Formula & Symmetry & Case & Theory & Remark & Result \\
\hline
a-La2O3/a-HfO2 interface with a nearby oxygen vacancy & - & distance from interface 1 into the amorphous HfO2: 0.5 Å & HSE06 hybrid DFT & one site in one model; the glass itself may hold the carrier; this method missed its lab check & Et − Ev (0/-1), a-La2O3 4.29 eV; Et − Ev (-1/-2), a-La2O3 4.41 eV \\
germanium (Ge) & - & iridium substitutional, most stable configuration of each charge state & DD-r2SCAN & - & elastic dipole P at charge +1, Fermi level at the valence band maximum, with Pij = P δij (positive for expansion of the host) -1.3 eV \\
clean (10-10)-oriented AlN surface & - & Si atom (bonded to N and 3 C; one of 2 alike) of intact adsorbed SiMe3(NHSiMe3), coverage 0.59 × 10¹⁴ cm⁻² & PBEsol ΔSCF on r2SCAN+rVV10 geometries & its lab check passed, but had no case like this; at best metastable, as a reacted form is lower & Si 2p3/2 binding energy (referenced to the vacuum level of the adsorbate-free surface, calibrated to one measured line) 106.55 eV \\
unfunctionalized TiC(100) & - & ordered monolayer of the thiol C18H38S (R-SH → RS* + ½ H2, R = octadecyl), 5.36 molecules/nm², 1 per cell & r2SCAN+rVV10 on rev-vdW-DF2 geometries & this kind of calculation missed its lab check; such changes were mostly too negative & change in work function after coating (Δφ) -2.22 eV \\
rutile GeO2 & P42/mnm & Cu on Ge's site, charge -2, spin 1/2, about C2h symmetry, nucleus: O with 3 Ge at 1.87 to 1.90 Å, 4.44 Å from the atom with the most spin, mean of 4 alike & PBEsol on HSE06 geometries & - & isotropic hyperfine parameter a for ¹⁷O 0.04 MHz; ¹⁷O dipolar hyperfine coupling T (A∥ = a_iso + 2T) -1.04 MHz; eQV_zz/h at the ¹⁷O nucleus 7.93 MHz; net unpaired spin inside the atomic Voronoi polyhedron 0.005 electrons \\
(101)-oriented alpha-cristobalite SiO2 with a silanol number of 4.9 OH/nm2 (all single silanols) & - & reaction O-Si(OH)(OEt)2* + H2O → O-Si(OH)2(OEt)* + EtOH (co-reactant's ligand exchange; following O-H* + Si(OEt)4 → O-Si(OEt)3* + EtOH and then O-Si(OEt)3* + H2O → O-Si(OH)(OEt)2* + EtOH; the grafted Si is bonded to one O of the surface), 1.63 nm² supercell & r2SCAN+rVV10 & - & product bond length r(Si–O) for the newly formed bond 1.63 Å; product bond length r(H–O) for the newly formed bond 0.98 Å \\
gaseous LiI & - & name: lithium iodide & G0W0@ωB97X-D3(BJ)//ωB97X-D3(BJ) & - & EB of occupied level 1 (numbered from the HOMO, degenerate levels grouped) 8.6 eV \\
amorphous SiO2 (OH/Si = 1/6, modeled as Si36O75H6) & - & reaction Si-O + CH3OH → Si-OCH3 + H-O of one molecule with one Si-O bond, initial state with the molecule next to one representative site: d(Si–O) = 1.62 Å, ∠Si–O–Si = 128°, attacked Si neighbors 4 O, leaving O neighbors 2 Si & r2SCAN+rVV10 & the glass is a bond-switching model & atoms-in-molecules (AIM) charge on the Si undergoing attack 3.27 e; Bader charge of the leaving oxygen -1.63 e; AIM charge on the oxygen atom from the reactant molecule -1.20 e; AIM charge on the hydrogen atom being transferred 0.65 e \\
transition state for the gas-phase ligand-exchange reaction MoH(O)2Cl + SiH4 → MoH2(O)2 + SiH3Cl & - & along the singlet reaction coordinate & ωB97X-D3(BJ) & - & imaginary-mode wavenumber (magnitude) 285 cm^-1; d(Mo–Si) of the additional bond between the reactants 3.04 Å; MBO(Mo–Si) for the additional bond between reactants 1 and 2 0.25; Hirshfeld group charge Q of the atoms originating from the first reactant -0.04 e \\
diffusion of B along the Cu(111)–β-Si3N4(0001) coincidence boundary & - & periodic interface cell with 9:1 surface cells, 0° between the lattices, Si3N4 strain -0.3% × -0.3% & RPBE & the same calculation in r2SCAN missed its lab check; an idealized interface; a path might leave an antisite behind & energy barrier for interstitial boron migration parallel to [-101] 0.99 eV; energy barrier for interstitial boron migration parallel to [1-21] 0.99 eV \\
hafnium nitride (HfN) & Fm-3m & free-standing (110) slab, 1.75 nm thick,, 11-monolayer film, J ∥ [1-10], 300 K & r2SCAN meta-GGA & not checked against measurements; magnetic here, unlike the bulk, perhaps spuriously & ballistic conductance per unit width 18.8 G₀/nm; ballistic conductance per unit cross-sectional area 0.831 ×10¹⁵ S/m²; ballistic conductance per area normalized to the bulk value 0.719; conductivity normalised by its bulk value at the same constant τ 0.514; percentage of ballistic conductance carried by majority-spin electrons 52 % \\
a-HfO2/a-In2O3 interface with a nearby oxygen vacancy & - & distance from interface 1 into the amorphous In2O3: 0.6 Å & HISS & one site in one model; shallow levels aren't counted; includes a wider rearrangement of the stack; a lower structure may be missing & charge state stable throughout the band gap of amorphous In2O3 2 e \\
activated complex for nitrogen diffusion into the (110) face of NiAl terminated by aluminum and nickel & - & adsorbed N at 5.7 nm⁻² (4/cell), least-bound atom only, rest left on the surface, connecting its best site in the top 2.15 Å with its best site 2.15–4.3 Å into the slab & rev-vdW-DF2 & - & ν⊥(N) (lower of two modes perpendicular to the path, fixed host) 543 cm^-1; wavenumber ν̃ of the higher of two localised N modes across the path in a static lattice 684 cm^-1 \\
4H-silicon carbide & P6_3mc & pair made of the carbon self-interstitial and scandium substituting for silicon, 4H host, defect with charge 0 and Cs point-group symmetry & PBEsol at r2SCAN's lattice & - & length of the defect's C-C bond 1.312 Å \\
monoclinic ZrO2 & P21/c & Tc on Zr's site, net spin 2 μB at charge +1 and 3 μB at charge 0 & DD-r2SCAN & the host also self-traps holes; from an extrapolated curve; such barriers missed their lab check, and real ones can be far lower & hole capture barrier Eb (classical, CCD, initial charge state q = 0) 0.21 eV \\
silicon (Si) & - & pair made of a platinum substitutional and a nitrogen substitutional, total spin moment of 0 μB in the +1 charge state and 1 μB in the 0 charge state & HSE06 hybrid DFT & one charge is never the lowest (negative U); such values missed their lab check & PL FWHM (0 K, electron capture, initial charge +1) 0.12 eV; free-to-bound emission linewidth at 0 K (hole capture in charge state 0) 0.12 eV \\
thermal ALD of Ti5Si3 on Si/Ti-terminated Ti5Si3(0001) using Ti(CH3)Cl3 and then SiH4 & - & doses: 10 Pa for 2 s then 100 Pa for 10 s, with 5 s purges & a mean-field microkinetic model on r2SCAN+rVV10//rev-vdW-DF2 (worse than guessing on published processes) & this model missed its lab check; growth from the precursor alone may be false; the model has no sink for the precursor's carbon, so any that stays limits growth; saturation is unsure, as dense layers rebuild the surface; no growth of Ti5Si3, with solid TiC favoured; that may be false, as this functional puts deposition too far uphill; not yet steady; the outcome rests on a by-product's vapour pressure, which is very unsure & net Si loading per cycle at T = 200 °C 0.0092 atoms/nm²; net Ti loading per cycle at T = 200 °C 0.00 atoms/nm² \\
GeS2 (amorphous) & - & reaction S-S + NH3 → S-NH2 + H-S of one molecule with one S-S bond, at one 2.05 Å bond picked for a low transition state and for a low product, with the attacked S bonded to 1 S and 1 Ge, and the leaving S to 1 S and 1 Ge at an angle of 104° to the bond & PBE0-D3(BJ) on r2SCAN+rVV10 geometries & barely checked against measurements; a learned potential made the glass; other bonds change too; probably about 0.2 eV too low, to judge by coupled cluster on molecules & saddle-point energy (isolated molecule + pristine glass taken as zero) 0.46 eV \\
reaction Ru(C6H6)(chd)* → Ru(C6H6)* + chd* on Al-terminated RuAl(100) precovered with 16.1 H per nm² & - & 1.61 nm² cell, chd: 1,3-cyclohexadiene & optB88-vdW//rev-vdW-DF2 & the same calculation in rev-vdW-DF2 missed its lab check on clean surfaces' barriers; only an estimate, as no saddle converged & activation energy (Ea) relative to the adsorbed reactant state 2.77 eV; transition-state energy referenced to the vapour-phase reactant 1.06 eV \\
Ag diffusion along the coincidence interface between Ru (0001) and the Ti-terminated (111) face of TiN & - & periodic interface cell with 16:13 surface cells, 13.9° between the lattices, TiN strain 0.3% × 0.3% & DFT (PBEsol) & the same calculation in r2SCAN missed its lab check; an idealized interface & Em of the Ag–vacancy complex on Ru sites, ∥ [2-1-10] 2.52 eV; Em of the Ag–vacancy complex on Ru sites, ∥ [01-10] 2.52 eV \\
ceria (CeO2) & Fm-3m & iridium substituting for cerium & HSE06 hybrid DFT & this charge state isn't settled & dNN(Ir–O) at q = +2 1.82 Å; off-centre displacement of the Ir atom at charge +2 0.30 Å; dNN(Ir–O) at q = +1 2.15 Å; off-centre displacement of the Ir atom at charge +1 0.00 Å; dNN(Ir–O) at q = 0 2.08 Å; off-centre displacement of the Ir atom at charge 0 0.00 Å \\
pristine α-Al2O3(1-102) & - & ordered monolayer of the thiol C12H26S (R-SH → RS* + H*, R = dodecyl, H* on a surface anion), 4.11 molecules/nm², 1 per cell & optB88-vdW on rev-vdW-DF2 geometries & this kind of calculation missed its lab check; such changes were mostly too negative & surface-dipole contribution to the work function change on coating (vacuum-level step, no band bending) 0.25 eV \\
amorphous In-Ga-O with In:Ga = 1:5 & - & Ga atom (bonded to 5 O; 3.43 Å from the defect) at an O vacancy holding one H (charge +1; as H on metal; the missing O was bonded to 3 Ga; nearest metals Ga at 1.7 Å, Ga at 2.1 Å, Ga at 2.2 Å, Ga at 3.4 Å and Ga at 3.6 Å) & r2SCAN meta-GGA & not checked against measurements; a learned potential made the glass; the structure isn't a minimum in HSE06; without the cell's charged background, about 0.2 eV higher per unit of positive charge; with the core hole its sign may differ & Ga 1s BE shift (initial state only) vs. mean Ga BE of the defect-free film 0.18 eV; initial-state gallium 1s core-electron binding energy minus that of the same atom without the defect 0.06 eV \\
amorphous In-Zn-O with In:Zn = 2:1 & - & Zn atom (bonded to 4 O; 2.50 Å from the defect) at interstitial H (charge +1; as a hydroxyl; nearest metals Zn at 2.5 Å, In at 2.6 Å, In at 2.7 Å, In at 3.1 Å and Zn at 3.1 Å) & r2SCAN meta-GGA & such values missed their lab check; a learned potential made the glass; includes a lasting rearrangement of the glass & ⁶⁷Zn quadrupole coupling constant (C_Q) 23.0 MHz; EFG asymmetry parameter η 0.27 \\
nitrogen on the oxygen site near the interface of a-SiO2 on a-InGaZnO4 & - & distance to interface 1 = 5.5 Å, in a-SiO2, Si coordination number 2 & HSE06 hybrid DFT & one site in one model; one charge is only metastable; this method missed its lab check & Et − Ev (0/-1), a-InGaZnO4 2.86 eV; Ec − E(0/-1), amorphous InGaZnO4 -0.23 eV; Et − Ev (0/-1), a-SiO2 3.60 eV; Ec − E(0/-1), amorphous SiO2 3.87 eV \\
cadmium selenide (CdSe) & F-43m & (100) cleavage, interlayer spacing 1.53 Å at the cut, Se termination on one face and Cd on the other & r2SCAN meta-GGA & may depend on the slab's thickness & largest magnetic moment on any atom after complete rigid separation 0.50 Bohr magnetons \\
amorphous Ga-Zn-O with Ga:Zn = 1:5 & - & Ga atom (neighbours O at 1.80, 1.83 and 1.89 Å; H at 1.58 Å; nearest metal Zn at 2.82 Å; 1.58 Å from the defect) at an O vacancy holding one H (charge 0; as H on metal; the missing O was bonded to 2 Ga and 1 Zn; nearest metals Ga at 1.8 Å, Ga at 1.8 Å, Zn at 1.9 Å, Zn at 3.3 Å and Zn at 3.4 Å) & LAK on r2SCAN geometries & not checked against measurements; a learned potential made the glass; it may ionize in a larger cell; the isotropic part lacks core polarization; this form is never the stable one in HSE06 & isotropic hyperfine coupling a_iso of gallium-69 5.0 MHz; smallest-magnitude principal value of the ⁶⁹Ga hyperfine tensor -2.1 MHz; ⁶⁹Ga hyperfine tensor eigenvalue of second-largest magnitude -3.5 MHz; ⁶⁹Ga hyperfine principal value (largest in magnitude) 20.6 MHz \\
SiH2Cl2(ads) on Mo3Si(110) (Si-term., 3.0 CO/nm² preadsorbed) & - & surface cell area 1.35 nm² & rev-vdW-DF2 & this method missed its lab check on clean surfaces; an adsorbed state may be short-lived; it may split as it lands & E_ads (negative if bound) -1.46 eV; ΔΔE_ads vs. clean surface (positive = weaker binding) 0.10 eV \\
ferroelectric Pca2_1 ZrO2(001) film sandwiched between Mo(110) electrodes under short-circuit conditions & - & 8 cation planes thick, bcc Mo strained to fit the film, abrupt single-domain model, polarization counted from cubic fluorite, with 1/2 H added for each outermost cation at its top interface & r2SCAN+rVV10 & not checked against measurements & interface-averaged electron Schottky barrier in the up-polarized state minus that in the down-polarized state -0.11 eV; Eup − E_down per unit area -0.13 J m⁻²; top electrode (TE) bias at which neither polarisation direction is energetically favoured (first-order approximation) 0.12 V \\
sphalerite (zinc sulfide) & - & interstitial nickel & DD-RSH-CAM & - & dNN(Ni–S) at q = +2 2.33 Å; dNN(Ni–S) at q = +1 2.35 Å \\
amorphous In-Ga-Zn oxide (In:Ga:Zn = 1:3:6) & - & O atom (bonded to 1 Ga and 2 Zn; 3.39 Å from the defect) at interstitial H (charge -1; as H on metal; nearest metals Zn at 1.6 Å, Zn at 1.7 Å, Zn at 2.8 Å, Zn at 2.8 Å and Ga at 2.9 Å) & LAK on r2SCAN geometries & such values missed their lab check; a learned potential made the glass; usually not the lowest form at this charge; includes a lasting rearrangement of the glass & oxygen-17 quadrupolar coupling C_Q 3.62 MHz \\
the gas-phase dissociative electron attachment e⁻ + InF3(NHMe2) → InF2(NHMe2)⁻ + F & - & - & CCSD(T)//ωB97X-D3(BJ) & not checked against measurements & thermochemical reaction threshold ΔE(0 K) 2.51 eV \\